An O atom (neighbours In at 2.10 Å (which has 5 O), In at 2.14 Å (6 O), In at 2.15 Å (6 O); 2.76 Å from the defect) at an O vacancy holding one H (charge +1; as H on metal; the missing O was bonded to 2 In and 1 Ga; nearest metals Ga at 1.9 Å, In at 2.0 Å, In at 2.4 Å, Ga at 3.3 Å and Zn at 3.4 Å) in amorphous InGaZnO4 (cooled at 3 K/ps) was studied in LAK ΔSCF on r2SCAN geometries (remark: not checked against measurements; a learned potential made the glass; without the cell's charged background, about 0.2 eV higher per unit of positive charge), where its ΔBE(O 1s) relative to the O mean in the defect-free film equals -0.43 eV.